r2SCAN predicts that an O atom (bonded to 3 In and 1 Zn; 3.50 Å from the defect) at interstitial H (charge -1; as a hydroxyl; nearest metals Zn at 2.5 Å, In at 2.6 Å, In at 2.7 Å, Zn at 2.8 Å and In at 2.8 Å) in amorphous indium-zinc oxide (1:1 In:Zn) (remark: not checked against measurements; a learned potential made the glass; it may ionize in a larger cell; metals trap two of the electrons, and in HSE06 such forms are almost never as stable as charge +1; includes a lasting rearrangement of the glass; without the cell's charged background, about 0.2 eV higher per unit of positive charge; with the core hole its sign may differ) has an O 1s XPS binding energy shift (initial-state approximation) referenced to the mean of all O sites in the defect-free film of 0.08 eV and a change in the atom's initial-state O 1s binding energy on introducing the defect of -0.42 eV.
optB88-vdW on rev-vdW-DF2 geometries predicts that an ordered monolayer of the alkyne C14H26 (R-C≡CH → RCC* + ½ H2, R = dodecyl) on bare Mo(110) (remark: not checked against measurements; a small difference, which magnifies errors) has a ΔE_rxn per additional molecule for a coverage change from 3.58 to 4.09 nm⁻² (exothermic if negative) of -4.0 eV and a ΔE_rxn per additional molecule for a coverage change from 4.09 to 4.77 nm⁻² (exothermic if negative) of -4.5 eV.
transition-state theory on HSE06-D3(BJ)//r²SCAN+rVV10 gives the reaction O-H* + Ru(tmm)(CO)3 → O-Ru(CO)3(tmm·H)* (Ru(tmm)(CO)3 = tricarbonyl(trimethylenemethane)ruthenium) at a full inhibitor layer of HCOOH (bound by HCOOH + OH* → CHO2* + H2O; 4.1 per nm²), less one molecule per cell, on amorphous SiO2 with 4.1 OH per nm² (1.45 nm² cell, gas at 10 Pa) (remark: not checked against measurements; one patch of a glass that a learned potential made; the slab has a lower form; with estimated vibrations) an Arrhenius parameter Ea for the rate constant from the adsorbed state at 250 °C of 1.31 eV, a log10 of the forward rate constant from the adsorbed state (s⁻¹) at 250 °C of -0.7, a log10 of the backward rate constant (s⁻¹) at 250 °C of 6.3 and a log10 of the forward turnover frequency in s⁻¹ at 250 °C, neglecting the reverse reaction of -9.5.
HSE06 gives an O vacancy close to the SiO2/GaN interface for the two polar orientations of GaN (1.2 Å into the amorphous SiO2 from interface 1, the Ga face, (0001), of GaN against SiO2, total charge +1, reaction: H in the O vacancy → the vacancy + H on a nearby anion) (remark: one path at one site in one model; not checked against measurements) a barrier for the forward reaction of 2.45 eV.
PBEsol predicts that anatase TiO2:Si (1 Si_Ti per 8 f.u.) ((101) film, +2% epitaxial strain, Cm phase) (remark: not checked against measurements) has a strain energy relative to the unstrained cell of 24.0 meV per formula unit and a mean of the two in-plane principal stresses (tension taken as positive) of 5.7 GPa.
RPBE on rescaled rev-vdW-DF2 geometries gives Sn in place of one Ir atom 3.5 Å below the Si-terminated IrSi(011) surface (axes b < a < c) (remark: the same calculation in rev-vdW-DF2 missed its lab check on pure metals; a whole plane shifted sideways, so it may depend on the slab's size; metastable, as a structure with a displaced host atom lies lower) a formation energy of substitutional Sn on the Ir site (relative to bulk solid α-Sn and Ir) of 2.15 eV.
HSE06 (partly with r²SCAN force constants) + T-matrix and Boltzmann transport gives Pt on In's site in ZnInGaO4 [R3m] (ordered model, charge +1, no free-carrier scattering, 1e20 defects/cm³, averaged over directions) (remark: the same calculation in r2SCAN missed its lab check on dopants that give free carriers; the defect's scattering is probably a little low; the real, disordered material conducts heat much less well; probably a little high, from the phonon mesh) a phonon thermal conductivity degradation (T = 300 K) of 9.0 % and an increase in thermal resistivity at 300 K of 3.9 m K/kW.
DD-RSH-CAM predicts that Sn on Hf's site in HfO2 [Pca21] (remark: this charge state isn't settled) has a distance between Sn and its nearest neighbor O in the +2 charge state of 1.99 Å, an off-center displacement of Sn (charge state +2) of 0.18 Å, a distance between Sn and its nearest neighbor O in the 0 charge state of 2.01 Å, an off-center displacement of Sn (charge state 0) of 0.07 Å, a distance between Sn and its nearest neighbor O in the -2 charge state of 2.15 Å and an off-center displacement of Sn (charge state -2) of 0.16 Å.
harmonic transition-state theory on r²SCAN+rVV10//rev-vdW-DF2 predicts that Al(CH3)3F_ads → Al(CH3)3_ads + F_ads on aluminum-terminated RuAl(100) (remark: the same calculation in rev-vdW-DF2 missed its lab check on barriers) has a log10 of the rate constant of the forward reaction in s⁻¹ at 200 °C of 7.0, a log10 of the rate constant of the forward reaction in s⁻¹ at 300 °C of 8.1, a log10 of the rate constant of the forward reaction in s⁻¹ at 400 °C of 8.9 and a log10 of the reverse reaction rate per site in s⁻¹ at unit coverages and 300 °C of 10.1.
r²SCAN on r²SCAN+rVV10 geometries predicts that a Se atom (in HSe; bonded to H, and to Al of the surface) of reacted H2Se (split into HSe (on Al) and H (on O)) on bare α-Al2O3 (0001) substrate (at a coverage of 0.73/nm²) (remark: other products may be lower) has a ground-state partial charge on Se from Bader analysis of -0.68 e, a Bader charge of Se with the core hole (hole charge included) of -0.19 e and a number of electrons gained by the adsorbate on core-hole formation from Bader analysis, which overestimates the charge transfer of 0.16.
r²SCAN ΔSCF gives an In atom (with a share of the trapped electrons; neighbours O at 2.22, 2.22, 2.35 and 2.43 Å; nearest metal Zn at 2.69 Å; 1.93 Å from the defect) at an O vacancy holding one H (charge -1; as H on metal; the missing O was bonded to 1 In and 3 Zn; nearest metals In at 1.9 Å, Zn at 1.9 Å, Zn at 2.3 Å, Zn at 2.4 Å and Zn at 3.6 Å) in amorphous indium-zinc oxide (1:2 In:Zn) (remark: not checked against measurements; a learned potential made the glass; it may ionize in a larger cell; metals trap two of the electrons, and in HSE06 such forms are almost never as stable as charge +1; without the cell's charged background, about 0.2 eV higher per unit of positive charge) an In 3d binding energy relative to the average for indium in the defect-free film of -0.58 eV.
optB88-vdW//r²SCAN+rVV10 predicts that the reaction Hf(NMe2)4 → Hf(NMe2)4* (between the inhibitors; Hf(NMe2)4 = tetrakis(dimethylamido)hafnium) at a full inhibitor layer of 1,2,4-triazole (bound by triazole → C2H3N3*; 3.8 per nm²), less one molecule per cell, on bare Ru(0001) slab (supercell area of 1.57 nm²) (remark: not checked against measurements; the inhibitors move aside, over an unknown barrier; the top may be a constrained point on the way into the layer) has a transition-state energy referenced to the reactants at infinite separation of -0.83 eV and an activation energy from the adsorbed state of 0.32 eV.
rev-vdW-DF2 predicts that an ordered monolayer of the amine C18H39N (R-NH2 → RNH2*, R = octadecyl) on bare TiN(100) (4.48 molecules per nm², 2 per cell) has a count of tail torsion angles in the gauche state of 0 per cell, a mean molecule–substrate bond count of 1 per molecule and a mean N_ads–Ti_surf bond length of 2.35 Å.
r²SCAN ΔSCF gives a Zn atom (neighbours O at 1.95, 1.96 and 1.99 Å; H at 1.67 Å; nearest metal Zn at 2.79 Å; 1.67 Å from the defect) at interstitial H (charge -1; as H on metal; nearest metals Zn at 1.7 Å, Zn at 1.8 Å, Zn at 2.2 Å, Zn at 2.7 Å and Zn at 2.9 Å) in amorphous mixed oxide of indium, gallium and zinc in the atomic proportions 1:1:4 (remark: not checked against measurements; a learned potential made the glass; usually not the lowest form at this charge; without the cell's charged background, about 0.2 eV higher per unit of positive charge) a Zn 2p binding energy relative to the average for zinc in the defect-free film of 0.14 eV.
HSE06 gives Er-doped monoclinic HfO2 (P21/c) with Er on 18.8% of cation sites and charge-compensating vacancies on 4.69% of O sites (σ = 0, single SQS configuration, Hf26Er6O61) a mean static dielectric constant at fixed strain of 16.3, a minimum principal static dielectric constant (clamped, constant strain) of 14.6, an intermediate principal value of the clamped static dielectric tensor of 16.7 and a largest principal static dielectric constant at fixed strain of 17.6.
r²SCAN+rVV10 predicts that the reaction Sc(NMe2)2* + F* → Sc vacancy + ScF(NMe2)2(g) at a top Sc atom (originally bonded to 5 F) on ScF3(100) at its fivefold site (cell area 1.62 nm²) (remark: not checked against measurements; a state may be metastable; the vacancy's form may be peculiar to r2SCAN+rVV10) has an E_des of the etch product of 5.39 eV.